DFT results

## Co1 Ru3 Sc4 [I4/mmm, #139], neutral interstitial H atom (H(i)), 32-atom cell
HSE03 results
average DOS within approximately ±0.4 eV of the Fermi level: 0.477 states/eV per atom

## La2Sb [P4/nmm]
r2SCAN+SOC results
average DOS within approximately ±0.2 eV of the Fermi level: 1.027 states/eV per atom

## perovskite sodium iron trifluoride (001), 8.1 Å film
HISS results
CBM depth below vacuum: 1.82 eV

## Au1 Bi1 O2 (110) [P21/m, #11], 9.2 Å film
r²SCAN results
mean NN distance: 2.036 angstrom
slab thickness between the outermost nuclei: 9.206 angstrom
shortest interatomic distance d_min: 1.947 angstrom

## Al1 Ga4 P3 Sb2 (010) [Cm, #8], 4.0 Å film
HSEsol+SOC results
CBM depth below vacuum: 3.53 eV

## Al2BAs3 [Imm2], (010) surface, 17.1 Å film
HSE06 results
computed band-gap energy: 1.21 eV

## Au3 Pd4 Sc1 [I4/mmm, #139]
SevenNet-0 (machine-learned potential) results
stiffness matrix element C44: 50.04 GPa
ν_VRH: 0.400
vL (polycrystal): 3.765 km s⁻¹
transverse elastic wave velocity in the polycrystal: 1.535 km s⁻¹
Debye temperature (elastic): 202.2 K

## Ti3Fe [Cmcm], neutral Ti vacancy (15-fold site), 24-atom cell
HSE06 results
average DOS within approximately ±0.4 eV of the Fermi level: 0.746 states/eV per atom

## Co1 Sn1, film, in (10-10) orientation,, about 10 Å thick
PBEsol results
E_vac − EF: 4.32 eV

## As1 Ga3 In1 Sb3 (010) [Cm, #8], 5.5 Å film
PBEsol results
average DOS within approximately ±0.2 eV of the Fermi level: 0.332 states/eV per atom

## Fe5Ni, (010) film, about 15 Å thick ({110} on the underlying cubic axes)
PBEsol results
remark: not the ground state; doubtful
E_vac − EF: 4.14 eV

## SmAg2Si2 [Fmmm], Sc substituting for Sm, 1 in 6
PET-OMat-S (machine-learned potential) results
energy of substitution: 1.06 eV

## N3 Zn1 Zr4 [P63/mmc, #194], substitutional Ni on the Zn site (Ni(Zn)), 1 in 6
r²SCAN results
energy of substitution: 0.79 eV

## Ge1 In2 S1 Te2 (100) [I4mm, #107], 8.4 Å film
r²SCAN results
ionization potential (IP): 4.55 eV

## gallium tantalate (110) [Pnc2, #30], 8.5 Å film
HSE06 results
mean NN distance: 1.854 angstrom
slab thickness between the outermost nuclei: 9.305 angstrom
shortest interatomic distance d_min: 1.710 angstrom

## Bi3 Ga3 Sc10 [P-62m, #189], neutral Bi vacancy (V(Bi)), 32-atom cell, from the pure elements
r²SCAN results
formation enthalpy: 3.25 eV